Simulation summary

LiHS (Pmc2₁, orthorhombic) was studied in PBE, where its energy difference ΔE with respect to the Pcca phase equals -0.050 meV atom⁻¹.